Computed values

- trigonal PbLaSbO₆ in P312, #149, (11-20) biaxial strain, ε = -1%: DFT-PBEsol static permittivity 15.9
- tetragonal Zr₂TaCN₂ in I4mm, #107: optB88-vdW density of states within about 0.2 eV of the Fermi level 0.295 states/eV per atom